First-principles data

According to GGA-PBEsol, H at the asymmetric 52.2° grain boundary (3 -4 0)/(2 -11 10) (Σ75) in bcc Mo (lowest arrangement found, 2.69 solute atoms per nm²) (remark: not checked against measurements) has a segregation energy from its most stable site in bulk Mo, mean per solute atom (negative if bound) of -0.91 eV.